DFT results

Task: estimate the r²SCAN result for NiIrO4 (Cmmm, orthorhombic).
Answer: formation enthalpy -0.96 eV per atom

Task: estimate the r²SCAN result for Heusler Ni2MnSb (Fm-3m).
Answer: formation enthalpy -0.19 eV per atom

Q: What does r²SCAN give for a random alloy of CaLu0.25Al1.75O4 (Pnma)?
A: The formation enthalpy is -3.30 eV per atom.

Q: What does r²SCAN give for SrZnSi (P63/mmc, hexagonal)?
A: The formation enthalpy is -0.52 eV per atom.

Task: estimate the r²SCAN result for a disordered solid solution of YSi0.75Co0.25 (Cmcm, orthorhombic).
Answer: formation enthalpy -0.68 eV per atom

Q: What does r²SCAN+rVV10 give for Dy2S2IBr (Pmm2, orthorhombic)?
A: The formation enthalpy is -2.19 eV per atom.

Q: What does r²SCAN give for a random alloy of Al0.875Mo0.125P (F-43m)?
A: The formation enthalpy is -0.57 eV per atom.

Task: estimate the r²SCAN result for Lu2Ta2O7 (Fd-3m, cubic).
Answer: formation enthalpy -3.30 eV per atom

Q: What does r²SCAN give for BeCdSi2As4 (I-4, tetragonal)?
A: The formation enthalpy is -0.21 eV per atom.

Q: What does r²SCAN+rVV10 give for HfBi (Pmmn, orthorhombic)?
A: The formation enthalpy is -0.26 eV per atom.

Task: estimate the r²SCAN result for a disordered solid solution of VAl0.75Pt2.25 (I4/mmm, tetragonal).
Answer: formation enthalpy -0.66 eV per atom

Task: estimate the r²SCAN+rVV10 result for Ba2MgGa (R3m).
Answer: formation enthalpy -0.23 eV per atom

Task: estimate the r²SCAN result for iron diantimonide (Pnnm, orthorhombic).
Answer: formation enthalpy 0.07 eV per atom
Experiment gives FeSb2 (Pnnm) a formation enthalpy of -15.1 kJ/mol (298 K).

Task: estimate the r²SCAN+rVV10 result for a disordered solid solution of PtSe1.257S0.743 (P-3m1, trigonal).
Answer: formation enthalpy -0.44 eV per atom

Task: estimate the r²SCAN+rVV10 result for CoTiTe4 (P2/m, monoclinic).
Answer: formation enthalpy -0.42 eV per atom

Task: estimate the r²SCAN result for a random alloy of Lu0.5Gd0.5TaO4 (P2/c).
Answer: formation enthalpy -3.52 eV per atom

Q: What does r²SCAN+rVV10 give for a disordered solid solution of Hg0.891Mg0.109S (F-43m, cubic)?
A: The formation enthalpy is -0.35 eV per atom.

Q: What does r²SCAN+rVV10 give for a disordered solid solution of Bi1.933B0.067Te3 (R-3m, rhombohedral) (remark: The cell didn't keep the structure that is given, since its atoms moved up to 1.2 Å from their sites, so its values are those of a distorted form)?
A: The formation enthalpy is -0.24 eV per atom.

Task: estimate the r²SCAN result for ZrNiSb (Pnma, orthorhombic).
Answer: formation enthalpy -0.69 eV per atom

Q: What does r²SCAN+U give for a disordered solid solution of Ni0.75Fe0.25WO4 (P2/c, monoclinic)?
A: The formation enthalpy is -1.96 eV per atom.

Q: What does r²SCAN+rVV10 give for a random alloy of Hg0.933Ti0.067Se (F-43m)?
A: The formation enthalpy is -0.28 eV per atom.

Q: What does r²SCAN+rVV10 give for BaSr3Cu2 (C2/m, monoclinic)?
A: The formation enthalpy is -0.01 eV per atom.

Task: estimate the r²SCAN result for LiEu4B3N6 (Im-3m, cubic).
Answer: formation enthalpy -1.28 eV per atom

Q: What does r²SCAN give for a random alloy of Ni2.25Pd0.75B (Pnma)?
A: The formation enthalpy is -0.18 eV per atom.